{"formula": "PbTiF6", "sg": "Fm-3m", "case": "+3% uniaxial strain along [001]", "xc": "DFT-r2SCAN", "strain energy per atom [meV atom⁻¹]": 6.344, "uniaxial normal stress (compression negative) [GPa]": 3.062}